Computed values

formula & space group & functional & magnetic moment [Bohr magnetons per atom] \\
\hline
tetragonal BaAg$_2$Se$_2$ & I4/mmm, #139 & r2SCAN+rVV10 & 0.00 \\
trigonal PbF$_2$ & P$\bar{3}$m1, #164 & r2SCAN+rVV10 & 0.00 \\